When Rh₂AgZn₃ in P4/mmm is calculated with r2SCAN+rVV10, the shear modulus is 68 GPa and the Young's modulus is 178 GPa.

We ran DFT (r2SCAN) on Na2OsO5 in P21/c and found that its formation energy from the elements is -1.4 eV per atom.

When a neutral germanium-site vacancy (VGe) in Ge₈Te₇Se in R3m is calculated with r2SCAN+rVV10, the total magnetic moment difference (cell with one vacancy minus perfect cell) is 0.00 μB.

We ran DFT (r2SCAN) on Cu2Sb-type MnAlGe in P4/nmm and found that its transport spin polarization (negative if minority spins dominate) is 43 %, its minimum plasma frequency over all directions is 3.54 eV, its ħω_p (largest principal component) is 3.65 eV, its ρλ figure of merit is 20.0 10⁻¹⁶ Ω m², its ρ × λ (best axis) is 18.8 10⁻¹⁶ Ω m² and its resistivity × electron MFP, worst axis is 20.7 10⁻¹⁶ Ω m².

When CsGaS₂-mC16 is calculated with HSE06+D3, the formation energy from the elements is -1.2 eV per atom.

When BiCu₂O₄ in I4₁/a is calculated with DFT (r2SCAN), the density is 8.19 g/cm^3, the E_compound − E_competing phases is -21 meV per atom and the cohesive energy is 4.00 eV per atom.

When the hydrogen interstitial (Hᵢ) in Ca₃Ga₂Sn₂ in Immm is calculated with DFT (r2SCAN), the single-atom hydrogen binding energy in the host is 0.11 eV, the relaxation volume Ω_rel of an interstitial hydrogen atom is -0.6 Å³ and the Δμ_tot of the cell upon incorporation of a single H atom is 0.00 μB.

We ran HSE06+D3 on HoAu₃(NO₂)₄(NO₃)₁₆ in P-1 and found that its formation energy from the elements is -0.3 eV per atom.

We ran r2SCAN+U+rVV10 on Ag3V4O12 in P1 (remark: the magnetic order is undecided) and found that its magnetic moment is 0.1 μ_B/atom.

We ran DFT (r2SCAN) on a (01-15) slab of Ba₃Sb₂O₈ in R-3m and found that its γ_surf is 0.6 J/m2.

We ran DFT (r2SCAN) on the helium interstitial (Heᵢ) in La₂C₂Te in C2/c and found that its single-atom helium binding energy in the host is -0.98 eV, its relaxation volume Ω_rel of an interstitial helium atom is 6.4 Å³ and its Δμ_tot of the cell upon incorporation of a single He atom is 0.00 μB.

We ran r2SCANh on Zr₇GeO₈Se₈ in R3 and found that its calculated band-gap energy (incl. SOC) is 1.38 eV, its density is 6.04 g/cm^3 and its E_compound − E_competing phases is 167 meV per atom.

We ran RPBE on a (001) slab of HfNbNi₆ in Pmm2 (slab: large) and found that its adsorption energy of atomic hydrogen at the GGA-RPBE level is -0.61 eV, its adsorption energy of atomic sulfur at the GGA-RPBE level is -2.126 eV and its hydrogen adsorption energy minus sulfur adsorption energy calculated with the RPBE functional is 1.52 eV.

We ran hybrid DFT (HSE06) on InSiSe₃ in P-31m and found that its calculated minimum direct band gap is 2.11 eV and its calculated band-gap energy (incl. SOC) is 1.62 eV.

We ran DFT (r2SCAN) on a (0001) slab of ZrAl₈C₇ in R-3m and found that its γ_surf is 1.2 J/m2.

We ran DFT (r2SCAN) on the chlorine interstitial (Clᵢ) in Ti₃NbC₂ in R-3m and found that its single-atom chlorine binding energy in the host is 1.51 eV, its relaxation volume Ω_rel of an interstitial chlorine atom is 13.5 Å³ and its Δμ_tot of the cell upon incorporation of a single Cl atom is 0.00 μB.

We ran the study of adsorption in HSE06 (starting from r2SCAN+rVV10's structures) on the (001) surface of GaAlP2S8 in P222 (remark: on one of two sides that nearly tie) and found that its HSE06 adsorption energy of CO is 0.00 eV.

When Cd₂ZnSe₃ in Cc is calculated with r2SCAN+rVV10, the mean atomic volume is 26 A^3/atom.

When Tm₂MgTiO₆ in P2₁/c is calculated with hybrid DFT (HSE06) (remark: 4f levels left out), the calculated minimum direct band gap is 5.15 eV and the calculated band-gap energy (incl. SOC) is 4.98 eV.

We ran r2SCAN+rVV10 on a neutral calcium-site vacancy (VCa) in Ca₃Bi₂O in Cmcm and found that its total magnetic moment difference (cell with one vacancy minus perfect cell) is 0.00 μB.

We ran DFT (r2SCAN) on ScNi₂Ge₃ in I4/mmm and found that its formation energy from the elements is -0.3 eV per atom.

We ran the Bethe-Salpeter equation (on r2SCAN's bands) on kalsilite (KAlSiO₄) in P6₃ and found that its S1 exciton binding energy (BSE) is 1.086 eV, its energy spacing from the lowest singlet exciton (S1) to the first nondark one is 0.000 meV and its exciton singlet–triplet splitting is 120.4 meV.

We ran DFT (r2SCAN) on Ta₄CoBe in I422 and found that its formation energy from the elements is -0.2 eV per atom.

We ran r2SCAN+rVV10 on HfSeI in P4₂/mmc and found that its bulk modulus K is 47 GPa.